First-principles data

[MACE-MPA-0 (machine-learned potential)] MgTi2Ga [I-4m2]: lowest zone-center optical phonon frequency (negative if imaginary) = 97.07 cm⁻¹
[LDA] CrNi2Ga [No. 123]: lowest zone-center optical phonon frequency (negative if imaginary) = 162.5 cm⁻¹